At the ωB97M-V//ωB97X-D3(BJ) level, the gas-phase dissociation FeI → Fe + I (remark: not checked against measurements; includes a large, rough spin-orbit shift; a ground state's spin is unsure) shows a bond dissociation energy (BDE) at 0 K of 1.94 eV. At the a collision-limit estimate on ωB97M-V//PBE0-D3(BJ) level, the gas-phase reaction [InCl2Br]2 → 2 InCl2Br (remark: not checked against measurements) shows a log10 of an upper bound on the high-pressure rate constant in s⁻¹ at 200 °C of 5.4, a log10 of an upper bound on the high-pressure rate constant in s⁻¹ at 300 °C of 7.8 and a log10 of an upper bound on the high-pressure rate constant in s⁻¹ at 400 °C of 9.5. At the r²SCAN level, an In atom (neighbours O at 2.07, 2.09, 2.12, 2.18 and 2.22 Å; nearest metal Zn at 3.30 Å; 2.28 Å from the defect) at an O vacancy (charge +2; the missing O was bonded to 3 In and 1 Zn; nearest metals Zn at 2.1 Å, In at 2.2 Å, In at 2.3 Å, In at 2.3 Å and Ga at 3.4 Å) in amorphous mixed oxide of indium, gallium and zinc in the atomic proportions 10:1:1 (remark: not checked against measurements; a learned potential made the glass; without the cell's charged background, about 0.2 eV higher per unit of positive charge; with the core hole its sign may differ) shows an initial-state contribution to the In 1s binding energy shift from the average over In atoms in the defect-free film of 0.24 eV and an In 1s BE shift (initial state only, same atom, defective minus pristine) of 0.49 eV. At the PBE0-D3(BJ)//ωB97X-D3(BJ) level, the gas-phase dissociative electron attachment e⁻ + Si(vinyl)Cl → SiCl + C2H3⁻ (remark: not checked against measurements) shows a thermodynamic energy threshold E_thr at 0 K of 2.98 eV. At the r2SCAN molecular dynamics level, the recoil ejection of F from the surface of initially adsorbate-free W(110) slab with F added at an areal density of 10.6 nm⁻² (single trajectory, topmost F bonded to 2 W atoms of the slab and given 5.636 eV of kinetic energy along the outward normal, 0.85 nm² supercell, T = 0 K) shows an outward normal displacement of F at t = 7.4 fs of 0.54 Å, an outward normal displacement of F at t = 16.26 fs of 1.06 Å, an outward normal displacement of F at t = 25.55 fs of 1.50 Å, an outward normal displacement of F at t = 39.61 fs of 2.03 Å and an outward normal displacement of F at t = 56.31 fs of 2.57 Å. According to rev-vdW-DF2, the surface dissociation step SiCl3I* + * → SiCl2I* + Cl* on Co/Si-terminated CoSi(100) (remark: DFT didn't follow the whole path) has a Si-Cl bond length in the transition state (breaking bond) of 2.13 Å, an imaginary frequency of the transition state (magnitude, rigid slab) of 83 1/cm, a q_Bader(ads) at the TS of -0.15 e and a ZPE(TS) − ZPE(reactant state) of -0.01 eV. At the B3LYP-D4/C-PCM level, the intermediate in the aqueous cleavage of the Si-C bond of Si(CH2SiH3)2F-CH2SiH3 (a cluster model of SiC or SiCO) by F⁻ (3 further explicit waters, etchant at 1 mol/L, associative path; at this point: adduct) shows a Si-C bond distance (bond to the leaving group) of 1.891 Å. At the CCSD(T)//ωB97X-D3(BJ) level, gaseous PbH2 (name: lead dihydride) (remark: not checked against measurements) shows an IE_v of 9.04 eV, an adiabatic ionization energy (cation is a weakly bound complex of fragments) of 6.69 eV, an E(neutral) − E(anion) with both at the neutral equilibrium geometry of 0.98 eV, an AEA of 1.03 eV and a vertical detachment energy (VDE) of the anion of 1.02 eV. According to RPBE//rev-vdW-DF2, Ir(C2H5)Cl2(ads) on Ir(111) (remark: the same calculation in rev-vdW-DF2 missed its lab check; some starts fell apart, so it may be short-lived) has a ΔE_form (ref. Ir(s), CH4(g), HCl(g), H2(g)) of 1.70 eV. According to rev-vdW-DF2, the reaction C6H6* → CHCHCHCHCHCH* on Ni(111) (remark: not checked against measurements) has a ΔrE for separately adsorbed species of 0.87 eV. At the transition-state theory on CCSD(T)//PBE0-D3(BJ) level, the gas-phase reaction SeH(NH2) → Se + NH3 (remark: not checked against measurements; the products need a change of spin) shows a lg(k∞/s⁻¹) at T = 200 °C of -4.1, a lg(k∞/s⁻¹) at T = 300 °C of -1.0 and a lg(k∞/s⁻¹) at T = 400 °C of 1.1. At the RPBE//r2SCAN+rVV10 level, the reaction Cl* + H* → HCl(g) (recombinative desorption) at neighbouring atoms of two dimers in one row (Si-Cl and Si-H) on otherwise H-covered Si(001)-2×1, calculated in a cell of four dimers (A = 1.18 nm² per surface cell) (remark: not checked against measurements) shows an energy change of reaction, final state = separated products of 2.75 eV, an E_rxn, adsorbed final state, no desorption of 2.84 eV and an energy cost of desorbing the gaseous product from the surface of -0.09 eV. At the r²SCAN level, Cl segregant at the N-terminated Cu(111)/TiN(111) coincidence interface (substitution at the most open Cu site, coverage one solute per 0.66 nm², 4 and 3 surface cells matched, relative rotation 30°, TiN strained -2.4% and -2.4%) (remark: not checked against measurements; an idealized interface, with no sites tried inside the TiN) shows an energy change on moving the solute from a substitutional site in bulk Cu to the segregation site of 0.29 eV. According to ωB97M-V//ωB97X-D3(BJ), dissociative electron ionisation of an isolated CuCl(OH2) molecule giving neutral Cu(OH2), Cl⁺ and 2 outgoing electrons (remark: not checked against measurements) has a thermodynamic energy threshold E_thr at 0 K of 17.73 eV. According to RPBE + defect scattering theory, Cu on Si's site in RuSi (Pm-3m) (remark: not checked against measurements; may not be converged with the cell's size) has a residual resistivity per atomic percent in the dilute limit of 8.59 μΩ cm per at.%. At the HSE06 on r2SCAN geometries level, cubic carbon (Fd-3m) (under equibiaxial tensile strain in the (100) plane, relaxed along the normal) (remark: not checked against measurements) shows a theoretical biaxial strength estimated at the peak-stress strain from r2SCAN of 123.1 GPa. At the r2SCAN+rVV10 level, the reaction Ru(chd)(CO)3 → Ru(chd)(CO)2* + CO* (Ru(chd)(CO)3 = tricarbonyl(1,3-cyclohexadiene)ruthenium) at a full inhibitor layer of butanethiol (bound by BuSH → C4H9S* + ½ H2; 5.7 per nm²), less one molecule per cell, on bare Ru(0001) slab (A = 1.57 nm² per cell) (remark: other bonds change too; the inhibitors move aside, over an unknown barrier) shows a TS Ru···C distance, shorter reacting contact of 1.89 Å and a larger reactive Ru-C separation at the transition state of 2.46 Å. At the HSE level, hydrogen at an interstitial site near the junction of monoclinic-phase HfO2(001) and amorphous SiO2 (depth of 4.4 Å in amorphous SiO2 from interface 2, 1 O neighbor(s) in charge state +1, 1 Si neighbor(s) in charge state -1) (remark: one site in one model; its depth differs with its charge; this method missed its lab check) shows a defect level (+1/-1) measured from the valence band edge of monoclinic HfO2 of 3.66 eV, a depth of the +1/-1 charge transition level (CTL) below the CB edge of monoclinic HfO2 of 2.03 eV, a defect level (+1/-1) above EV of a-SiO2 of 4.26 eV and a trap level (+1/-1) below EC of a-SiO2 of 3.21 eV. According to ωB97M-V//ωB97X-D3(BJ), the gas-phase unimolecular decomposition of the CH2FCN cation to the CH2F cation and neutral CN (parent molecule: fluoroacetonitrile) (remark: not checked against measurements) has a ΔE of dissociation at 0 K of 1.84 eV. At the scalar-relativistic Hartree-Fock level, a neutral Ru atom interacting with a neutral Pt atom in vacuum (lowest potential curve found, separated-atom asymptote set to zero) (remark: not checked against measurements) shows an interaction energy at a separation of 0.4 Å of 7777.7 eV, an interaction energy at a separation of 0.45 Å of 5396.6 eV, an interaction energy at a separation of 0.5 Å of 3834.1 eV, an interaction energy at a separation of 0.6 Å of 2088.9 eV, an interaction energy at a separation of 0.7 Å of 1205.0 eV and an interaction energy at a separation of 0.8 Å of 704.2 eV. At the r²SCAN level, an H atom (neighbours Zn at 1.64 Å (which has 3 O), Zn at 1.71 Å (2 O); nearest O at 2.62 and 2.63 Å) at an O vacancy holding one H (charge -1; as H on metal; the missing O was bonded to 1 In, 1 Ga and 1 Zn; nearest metals Zn at 1.5 Å, Ga at 1.6 Å, In at 2.4 Å, Ga at 3.1 Å and Zn at 3.3 Å) in amorphous In-Ga-Zn oxide (In:Ga:Zn = 1:3:2) (remark: such values missed their lab check, which had only other elements; a learned potential made the glass; the structure isn't a minimum in HSE06; metals trap two of the electrons, and in HSE06 such forms are almost never as stable as charge +1) shows a nuclear quadrupole coupling constant C_Q of ²H of 0.088 MHz and a ηQ of 0.06. At the rev-vdW-DF2 level, NO adlayer on the Hf/N-terminated HfN(100) surface (in-plane cell area 1.03 nm²) shows a work function at a coverage of 3.9 per nm² of 5.74 eV, a Bader net charge per adsorbed species (mean) at 3.9/nm² of -1.21 e, a work function at a coverage of 4.9 per nm² of 6.00 eV and a Bader net charge per adsorbed species (mean) at 4.9/nm² of -1.11 e. According to r2SCAN+rVV10, one CH4 molecule in hydrogenated amorphous silicon carbonitride (SiCN:H) with 39% H (modelled as Si36N22C28H54) (at one cell's bottleneck, centred 1.97 Å from the nearest atom of the undisturbed glass, closest contact H to H 1.91 Å, at the transition state) (remark: the glass is a bond-switching model; one of the path's saddles is unconfirmed, so the barrier may be too low) has a harmonic vibrational frequency of the guest's highest mode with the glass atoms frozen of 3200 1/cm, a 2nd highest harmonic frequency of the guest (host atoms fixed) of 3190 1/cm, a 3rd highest guest harmonic frequency in the frozen-host approximation of 3150 1/cm, a 4th highest guest harmonic frequency in the frozen-host approximation of 3020 1/cm, a 5th highest guest harmonic frequency in the frozen-host approximation of 1550 1/cm and a 6th highest guest harmonic frequency in the frozen-host approximation of 1540 1/cm. At the r2SCAN+rVV10 level, V in place of Nb at the 180° domain wall on (11-20) in R3c LiNbO3 (the Y wall, charge 0, defect at (0, 0, 0) of the non-polar parent's rhombohedral cell, one defect per 82 Å² of wall) (remark: not checked against measurements) shows a binding energy of the defect to the domain wall, positive for attraction of -0.017 eV and an abs(E_domain 1 − E_domain 2) of the defect of 0.000 eV. According to HISS, hydrogen interstitial in melt-quenched amorphous InGaZnO4 (270 K/ps) (Δμ = 0 relative to ½H2, EF = CBM, sample 6 with 168 atoms) (remark: a learned potential made the glass; the activation energy is too high, to judge by measurements) has an E_f + Em (lowest formation energy, long-range migration barrier), q = +1 of 0.41 eV. At the transition-state theory on optB88-vdW//r2SCAN+rVV10 level, the reaction Mo(CO)6 → Mo(CO)5* + CO at a full inhibitor layer of butyltrihydroxysilane (bound by Si(nBu)(OH)3 + H* → SiC4H11O2* + H2O; 2.8 per nm²) on OH-terminated amorphous SiO2 (4.1 OH nm⁻²) (supercell area 1.45 nm², p_gas = 10 Pa) (remark: not checked against measurements; from a constrained structure, not a true saddle; one patch of a glass that a learned potential made; the slab has a lower form; with estimated vibrations) shows a common logarithm of the forward reaction rate coefficient (per second, from the adsorbed state) at 250 °C of -5.7. At the r²SCAN level, a Ga atom (with a share of the trapped electrons; neighbours O at 1.84, 1.84 and 1.89 Å; nearest metal In at 2.59 Å; 1.61 Å from the defect) at an O vacancy (charge 0; the missing O was bonded to 1 In, 1 Ga and 1 Zn; nearest metals Ga at 1.6 Å, Zn at 1.8 Å, In at 2.0 Å, Zn at 3.4 Å and Ga at 3.5 Å) in amorphous In-Ga-Zn oxide (In:Ga:Zn = 1:2:1) (remark: not checked against measurements; a learned potential made the glass; with the core hole its sign may differ) shows an initial-state contribution to the Ga 1s binding energy shift from the average over Ga atoms in the defect-free film of 0.02 eV and a Ga 1s BE shift (initial state only, same atom, defective minus pristine) of 0.45 eV. According to RPBE, interstitial H at the coincidence interface of B20 CoSi(001) with Ti-terminated TiN(111) (one solute atom per 1.15 nm², matched at 6:15 surface cells, rotated by 0°, TiN strained by 1.5% and -2.4%) (remark: the same calculation in r2SCAN missed its lab check; an idealized interface, with no sites tried inside the TiN; the interface was relaxed in a higher electronic state; the conductor would break within itself first) has a solute-induced change in the work of separation per solute atom in the Rice-Wang model, solute on the CoSi side after fracture (negative = embrittling) of -0.08 eV. According to r2SCAN+rVV10, an unsupported (-101) nanosheet comprising 8 cationic layers of m-HfO2 (P21/c) (35 Å² surface cell, each side modified by 1 × (−3 O, +2 N)) (remark: not checked against measurements) has a cation sublattice layer spacing L1–L2 (L1 at the surface, both faces averaged) of 1.590 Å, a cation sublattice layer spacing L2–L3 (L1 at the surface, both faces averaged) of 1.916 Å, a cation sublattice layer spacing L3–L4 (L1 at the surface, both faces averaged) of 2.056 Å and a cation sublattice layer spacing L4–L5 (L1 at the surface, both faces averaged) of 1.962 Å. According to optB88-vdW//rev-vdW-DF2, BH3* → BH2* + H* on Rh(111) precovered with 7.0 Cl/nm² (in-plane cell area 1.01 nm²) (remark: the same calculation in rev-vdW-DF2 missed its lab check on clean surfaces' barriers; any barrier to entering the layer is left out) has a saddle-point energy with respect to the gaseous reactant of -1.26 eV. According to r²SCAN, an O atom (bonded to 2 In, 1 Ga and 1 Zn; 3.52 Å from the defect) at interstitial H (charge +1; as a hydroxyl; nearest metals In at 2.5 Å, Ga at 2.7 Å, In at 2.7 Å, In at 2.9 Å and Ga at 2.9 Å) in amorphous mixed oxide of indium, gallium and zinc in the atomic proportions 2:1:2 (remark: not checked against measurements; a learned potential made the glass; without the cell's charged background, about 0.2 eV higher per unit of positive charge; with the core hole its sign may differ) has an initial-state contribution to the O 1s binding energy shift from the average over O atoms in the defect-free film of 0.02 eV and an O 1s BE shift (initial state only, same atom, defective minus pristine) of 0.18 eV. According to transition-state theory on r2SCAN+rVV10, the reaction C4H9S* → C4H9* + S* at a full inhibitor layer of butanethiol (bound by BuSH → C4H9S* + ½ H2; 5.6 per nm²) on bare (100) face of TiN (A = 1.78 nm² per cell) (remark: this method missed its lab check on layers' densities and losses; the loss may only thin the layer; the product can fall back, so it assumes a further step that takes 1 s; the products may lie far above their lowest places) has a log10 of the net rate per site in s⁻¹ at 150 °C, ignoring competing reactions of -24.2, a log10 of the net rate per site in s⁻¹ at 250 °C, ignoring competing reactions of -19.5, a log10 of the net rate per site in s⁻¹ at 350 °C, ignoring competing reactions of -16.3 and a log10 of the net rate per site in s⁻¹ at 450 °C, ignoring competing reactions of -14.0.